Computed values

According to r2SCAN+SOC, hexagonal LuIn2 in #191 has a calculated energy gap of 0.00 eV. According to Hartree-Fock, cubic RbKMnF6 in #216 (spins parallel) has a calculated energy gap of 15.45 eV. At the HSE12s level, trigonal TlSnSbBr6 in #149 (on the lattice of TlGeSbBr6) shows a calculated energy gap of 2.38 eV. According to PBE0@PBE, orthorhombic LaYAl2O6 in #44 has a calculated energy gap of 6.80 eV. At the GGA-PBEsol level, monoclinic CrAuTe4 in #10 shows a calculated energy gap of 0.00 eV. At the HSE level, rhombohedral SrZnSi2O6 in #148 shows a calculated energy gap of 5.42 eV. At the MGGAC level, monoclinic SbS2 in #12 shows a calculated energy gap of 1.60 eV. At the rev-vdW-DF2 level, orthorhombic PtSi2 in #58 shows a calculated energy gap of 0.00 eV. At the HSEsol level, trigonal MgZn5S5Se in #156 shows a calculated energy gap of 2.64 eV. At the r2SCAN+rVV10 level, HfZr2STe5 in Cm (+0.5% biaxial strain in the (001) plane) shows a calculated energy gap of 0.00 eV. According to HSE, monoclinic K2TeBr4I2 in #12 (-3% biaxial strain in the (010) plane, other dimensions held) has a calculated energy gap of 2.36 eV. At the r2SCAN+SOC level, Sr2Cu2Al in R-3m (+1.2% biaxial strain in the (0001) plane) shows a calculated energy gap of 0.00 eV.